Bi2S6O21 in P-1, triclinic by r2SCAN+rVV10 -> computed VBM–CBM gap 4.98 eV